Computed values

r2SCAN ΔSCF on r2SCAN+rVV10 geometries gives a surface Ru atom (bonded to 9 Ru, and to Cl of the adsorbate; level with the adsorbate-free surface's top heavy atom; one of 3 alike) beside reacted HfCp2Cl2 (split into C10H10ClHf (on Ru) and Cl (on Ru)) on bare Ru(0001) (coverage 0.99 per nm²) (remark: its lab check passed, but had no case like this; other products may be lower) an EB(Ru 3d5/2) (EF = 0, calibrated to one experimental line) of 279.73 eV, a Ru 3d5/2 chemical shift referenced to the substrate's own Ru 3d5/2 line of -0.27 eV, an initial-state contribution to the Ru 3d5/2 core-level shift relative to the substrate peak of -0.21 eV and a Ru 3d5/2 final-state shift vs. the substrate line of -0.06 eV. r2SCAN ΔSCF on r2SCAN+rVV10 geometries gives a surface Ru atom (bonded to 6 Al and 4 Ru, and to 2 C of the adsorbate; 0.2 Å above the adsorbate-free surface's top heavy atom; one of 2 alike) beside intact adsorbed Cr(CO)6 on clean (110) surface of RuAl (coverage 1.00 per nm²) (remark: its lab check passed, but had no case like this; its calibration, in a metal, may not carry over; at best metastable, as a reacted form is lower) an EB(Ru 3d5/2) (EF = 0, calibrated to one experimental line) of 279.19 eV.